First-principles data

We ran rev-vdW-DF2 on SiI2OH* on Si-terminated Mo5Si3(110) (remark: some starts fell apart, so it may be short-lived) and found that its shortest bond from adsorbate O to surface Mo is 2.27 Å, its shortest bond from adsorbate Si to surface Mo is 2.47 Å, its O-H bond length within the adsorbate is 0.98 Å, its O-Si bond length within the adsorbate is 1.72 Å and its Si-I bond length within the adsorbate is 2.52 Å.
We ran rev-vdW-DF2//r²SCAN+rVV10 on the reaction Cr* + 3 F* + CH4(g) → Cr vacancy + CrF2(CH3)(g) + HF(g) at a top Cr atom (originally bonded to 5 F) on 5-fold site on the CrF3(01-12) surface (surface unit cell of 1.27 nm²) (remark: r2SCAN+rVV10 missed its lab check on which materials etch; includes a rearrangement of the surface; its electronic state is in doubt) and found that its overall reaction energy per atom removed is 6.29 eV.
When an O atom (of a hydroxyl; neighbours Zn at 1.95 Å (which has 4 O), Zn at 2.02 Å (4 O), Zn at 2.30 Å (5 O); H at 0.974 Å; 0.97 Å from the defect) at interstitial H (charge -1; as a hydroxyl; nearest metals Zn at 2.6 Å, Zn at 2.6 Å, Zn at 2.6 Å, Ga at 2.7 Å and Zn at 2.7 Å) in a-InGaZnO (In:Ga:Zn = 1:3:6) is calculated with r2SCAN (remark: such values missed their lab check; a learned potential made the glass; metals trap two of the electrons, and in HSE06 such forms are almost never as stable as charge +1; includes a lasting rearrangement of the glass), the quadrupole coupling C_Q of ¹⁷O is -5.08 MHz and the field-gradient asymmetry η is 0.65.
We ran BEEF-vdW on rev-vdW-DF2 geometries on an ordered monolayer of the amine C6H7N (R-NH2 → RNH2*, R = phenyl) on uncoated wurtzite-phase ZnO (10-10) (1-molecule cell, 2.98 molecules/nm²) (remark: not checked against measurements) and found that its reaction energy per molecule (from the uncoated surface and the gas, negative if favourable) is -1.34 eV.
We ran r²SCAN ΔSCF on r²SCAN+rVV10 geometries on a C atom (bonded to 3 H and C; 2.1 Å above the adsorbate-free surface's top heavy atom) of intact adsorbed iPrOH on hydroxylated anatase TiO2(001) surface (4.7 terminal OH/nm²) (surface concentration Γ = 0.78 nm⁻²) (remark: not checked against measurements; the real surface's full reconstruction is left out) and found that its core-level C 1s binding-energy shift (relative to C bonded to 3 H and C in gaseous iPrOH, 1.52 Å from its heavy neighbour) is -0.06 eV, its initial-state part of the C 1s shift (relative to C bonded to 3 H and C in gaseous iPrOH, 1.52 Å from its heavy neighbour) is 1.06 eV and its final-state (screening) part of the C 1s shift (relative to C bonded to 3 H and C in gaseous iPrOH, 1.52 Å from its heavy neighbour) is -1.12 eV.
We ran PBEsol on HSE06 geometries on an Al–vacancy defect pair (Al_{Si}–Vac_{O}) in zircon-type HfSiO4 (q = 0, S = 1/2, approximate Cs symmetry) and found that its net spin on all the Al atoms is 0.39 electrons, its net spin on all the Hf atoms is 0.28 electrons, its net spin on all the O atoms is 0.33 electrons and its net spin on all the Si atoms is 0.01 electrons.
When an O atom (neighbours Zn at 1.88 Å (which has 4 O), Ga at 1.92 Å (5 O), Zn at 1.95 Å (4 O); 2.62 Å from the defect) at interstitial H (charge -1; as H on metal; nearest metals Ga at 1.5 Å, Zn at 2.8 Å, Zn at 2.9 Å, Ga at 3.1 Å and Ga at 3.2 Å) in amorphous Ga-Zn-O with Ga:Zn = 1:1 is calculated with LAK ΔSCF on r²SCAN geometries (remark: not checked against measurements; a learned potential made the glass; usually not the lowest form at this charge; without the cell's charged background, about 0.2 eV higher per unit of positive charge), the core-level O 1s binding-energy shift (relative to its element's mean in the defect-free film) is -0.88 eV.
We ran r²SCAN+rVV10 on antipolar orthorhombic (Pbca) ZrO2 with Al on 6.25% of the cation sites and Ta on 6.25% of the cation sites (clamped to the polar phase's (001) plane at +2% biaxial strain, in its own lowest orientation, one quasi-random Zr28Al2Ta2O64 cell) (remark: not checked against measurements) and found that its shortest edge of the pseudocubic cell is 4.911 Å, its middle edge of the pseudocubic cell is 5.120 Å and its longest edge of the pseudocubic cell is 5.378 Å.